DFT results

DFT-PBEsol run on GeBi2Se4 (space group R-3m), ε_biax = -0.8% in the (0001) plane finished: strain normal to the (0001) plane = 1.002 %
r²SCAN+rVV10 run on HfVS3Te (space group P3m1), ε_biax = +1.5% in the (0001) plane finished: strain normal to the (0001) plane = -0.966 %
r²SCAN+D3(BJ) run on Zr3S2Se2Te2 (space group P-3m1), ε_biax = +2% in the (0001) plane finished: strain normal to the (0001) plane = -1.060 %
DFT-r2SCAN run on PbGeSi (space group P-3m1), ε_biax = +1.2% in the (0001) plane finished: strain normal to the (0001) plane = -2.481 %
DFT-r2SCAN run on MoGe2 (space group P6222), +0.75% biaxial strain in the (0001) plane finished: strain normal to the (0001) plane = -0.456 %
r²SCAN+D3(BJ) run on W2S2SeTe (space group P3m1), ε_biax = -2% in the (0001) plane finished: strain normal to the (0001) plane = 0.801 %
DFT-PBEsol run on Co2CrGaO6 (space group R3), ε_biax = +0.8% in the (0001) plane finished: strain normal to the (0001) plane = -0.857 %
DFT-r2SCAN run on Y4HfZr3O14 (space group R-3m), +1.5% biaxial strain in the (0001) plane finished: strain normal to the (0001) plane = -1.102 %